Computed values

Formula & Symmetry & Case & Method & Remark & Relaxed work of separation (both faces together) [J/m²] \\
\hline
Cu & Fm-3m & cleavage through a sheet of Mn on Cu sites in the (111) plane, 4.52 Mn per nm² or 1 per 4 primitive cells of the plane, neutral cell, cut between atomic planes 2.06 Å apart & PBEsol on rescaled r²SCAN geometries & not checked against measurements & 3.27 \\